compound & system & theory & remark & result \\
\hline
terbium-doped ZrO$_{2}$ in the polar Pca2_1 phase, Tb on 18.8% of cation sites with compensating V_O on 4.69% of O sites & stress-free, one quasi-random Zr26Tb6O61 cell, single domain, axis 1 the long one and 3 along the polarization as counted from fluorite & HSE06 & not checked against measurements; the polar phase is strongly distorted; a more distorted form of the stress-free polar phase is lower & piezoelectric charge coefficient (d33) -0.1 pm/V; piezoelectric charge coefficient (d31) 1.0 pm/V; piezoelectric charge coefficient (d32) -1.3 pm/V; piezoelectric charge coefficient (d15) 2.9 pm/V; piezoelectric charge coefficient (d24) 11.4 pm/V; piezoelectric strain coefficient d33,f of a laterally clamped film, along c -0.30 pm/V \\
cation–anion codoped Pca2₁ Hf$_{0.5}$Zr$_{0.5}$O$_{2}$ (La on 6.25% of cation sites, Cl on 3.12% of anion sites) & stress-free, one quasi-random Hf15Zr15La2O62Cl2 cell, single domain, axis 1 the long one and 3 along the polarization as counted from fluorite & r2SCAN+rVV10 & not checked against measurements & piezoelectric charge coefficient (d33) -2.8 pm/V; piezoelectric charge coefficient (d31) -2.4 pm/V; piezoelectric charge coefficient (d32) -3.2 pm/V; piezoelectric charge coefficient (d15) -2.6 pm/V; piezoelectric charge coefficient (d24) 8.1 pm/V; piezoelectric strain coefficient d33,f of a laterally clamped film, along c -4.62 pm/V \\
polar o-HfO$_{2}$ co-doped on the cation sublattice with Sr (6.25%) and Ta (12.5%) & stress-free, one quasi-random Hf26Ta4Sr2O64 cell, single domain, axis 1 the long one and 3 along the polarization as counted from fluorite & LDA & not checked against measurements & piezoelectric charge coefficient (d33) -1.3 pm/V; piezoelectric charge coefficient (d31) -2.5 pm/V; piezoelectric charge coefficient (d32) -2.4 pm/V; piezoelectric charge coefficient (d15) -0.7 pm/V; piezoelectric charge coefficient (d24) 10.2 pm/V; piezoelectric strain coefficient d33,f of a laterally clamped film, along c -2.89 pm/V \\
polar orthorhombic (Pca21) HfO2 with Sc on 6.25% of the cation sites and H on 3.12% of the anion sites & stress-free, one quasi-random Hf30Sc2O62H2 cell, single domain, axis 1 the long one and 3 along the polarization as counted from fluorite & HSE06 & not checked against measurements & piezoelectric charge coefficient (d33) -1.4 pm/V; piezoelectric charge coefficient (d31) -3.7 pm/V; piezoelectric charge coefficient (d32) -1.6 pm/V; piezoelectric charge coefficient (d15) -3.4 pm/V; piezoelectric charge coefficient (d24) 4.8 pm/V; piezoelectric strain coefficient d33,f of a laterally clamped film, along c -2.83 pm/V \\
polar orthorhombic (Pca21) HfO2 with La on 6.25% of the cation sites and compensating vacancies on 1.56% of the O sites, with the dopants filling adjacent cation planes in turn, normal to the polar phase's b axis & stress-free, Hf30La2O63 cell, single domain, axis 1 the long one and 3 along the polarization as counted from fluorite & r2SCAN+rVV10 & not checked against measurements & piezoelectric charge coefficient (d33) -3.0 pm/V; piezoelectric charge coefficient (d31) -3.7 pm/V; piezoelectric charge coefficient (d32) -1.6 pm/V; piezoelectric charge coefficient (d15) -4.4 pm/V; piezoelectric charge coefficient (d24) 6.1 pm/V; piezoelectric strain coefficient d33,f of a laterally clamped film, along c -4.61 pm/V \\
polar o-HfO$_{2}$ co-doped on the cation sublattice with Sr (3.12%) and Ta (6.25%) & stress-free, one quasi-random Hf29Ta2SrO64 cell, single domain, axis 1 the long one and 3 along the polarization as counted from fluorite & r2SCAN+rVV10 & not checked against measurements & piezoelectric charge coefficient (d33) -2.1 pm/V; piezoelectric charge coefficient (d31) -3.0 pm/V; piezoelectric charge coefficient (d32) -1.8 pm/V; piezoelectric charge coefficient (d15) -2.2 pm/V; piezoelectric charge coefficient (d24) 7.2 pm/V; piezoelectric strain coefficient d33,f of a laterally clamped film, along c -3.64 pm/V \\
wurtzite-type GaN substituted with calcium on 18.8% of the cation sites and compensating nitrogen vacancies on 6.25% of the nitrogen sites & stress-free, one quasi-random Ga39Ca9N45 cell, single domain & LDA & the same calculation in r2SCAN+rVV10 missed its lab check; the gap is narrow, which makes responses unsure & piezoelectric charge coefficient (d33) 7.2 pm/V; piezoelectric charge coefficient (d31) -3.3 pm/V; piezoelectric charge coefficient (d15) -5.5 pm/V; piezoelectric strain coefficient d33,f of a laterally clamped film, along c 4.82 pm/V \\
polar o-Hf$_{0.5}$Zr$_{0.5}$O$_{2}$ co-doped on the cation sublattice with Al (9.38%) and V (9.38%) & stress-free, one quasi-random Hf13Zr13Al3V3O64 cell, single domain, axis 1 the long one and 3 along the polarization as counted from fluorite & LDA & not checked against measurements; functionals disagree widely & piezoelectric charge coefficient (d33) -3.4 pm/V; piezoelectric strain coefficient d33,f of a laterally clamped film, along c -5.38 pm/V \\
cation–anion codoped Pca2₁ HfO$_{2}$ (La on 6.25% of cation sites, H on 3.12% of anion sites) & stress-free, one quasi-random Hf30La2O62H2 cell, single domain, axis 1 the long one and 3 along the polarization as counted from fluorite & r2SCAN+rVV10 & not checked against measurements & piezoelectric charge coefficient (d33) -2.4 pm/V; piezoelectric charge coefficient (d31) -2.9 pm/V; piezoelectric charge coefficient (d32) -1.8 pm/V; piezoelectric charge coefficient (d15) -2.9 pm/V; piezoelectric charge coefficient (d24) 5.8 pm/V; piezoelectric strain coefficient d33,f of a laterally clamped film, along c -3.92 pm/V \\
N,H-codoped polar orthorhombic HfO$_{2}$ (Pca2_1) with N on 1.56% and H on 1.56% of the anion sites & stress-free, Hf32O62NH cell, single domain, axis 1 the long one and 3 along the polarization as counted from fluorite & PBEsol & not checked against measurements & piezoelectric charge coefficient (d33) -1.5 pm/V; piezoelectric charge coefficient (d31) -2.4 pm/V; piezoelectric charge coefficient (d32) -2.0 pm/V; piezoelectric charge coefficient (d15) -2.3 pm/V; piezoelectric charge coefficient (d24) 7.2 pm/V; piezoelectric strain coefficient d33,f of a laterally clamped film, along c -2.95 pm/V \\
cation–anion codoped Pca2₁ ZrO$_{2}$ (Sc on 6.25% of cation sites, H on 3.12% of anion sites) & stress-free, one quasi-random Zr30Sc2O62H2 cell, single domain, axis 1 the long one and 3 along the polarization as counted from fluorite & r2SCAN & not checked against measurements & piezoelectric charge coefficient (d33) -1.5 pm/V; piezoelectric charge coefficient (d31) -3.5 pm/V; piezoelectric charge coefficient (d32) -3.0 pm/V; piezoelectric charge coefficient (d15) -3.6 pm/V; piezoelectric charge coefficient (d24) 7.8 pm/V; piezoelectric strain coefficient d33,f of a laterally clamped film, along c -3.42 pm/V \\
La–Sc co-doped polar o-phase ZrO$_{2}$ (Pca2_1) with La on 3.12% and Sc on 3.12% of cation sites, compensated by vacancies on 1.56% of O sites & stress-free, one quasi-random Zr30LaScO63 cell, single domain, axis 1 the long one and 3 along the polarization as counted from fluorite & HSE06 & not checked against measurements & piezoelectric charge coefficient (d33) -1.6 pm/V; piezoelectric charge coefficient (d31) -3.8 pm/V; piezoelectric charge coefficient (d32) -3.2 pm/V; piezoelectric charge coefficient (d15) -4.5 pm/V; piezoelectric charge coefficient (d24) 6.7 pm/V; piezoelectric strain coefficient d33,f of a laterally clamped film, along c -3.61 pm/V \\